Simulation summary

- PaCO (No. 12): r²SCAN D_calc 10.78 g/cm^3, E_compound − E_competing phases -39 meV/atom, cohesion energy 7.76 eV per atom, DOS at the Fermi level 0.26 per eV per atom